Calculated properties

With HSE06, we obtain for Zr₃Ti₃Ir₂ (space group R32) (remark: doubtful: it includes the strain energy of another functional's geometry) a formation energy from the elements of -0.50 eV/atom.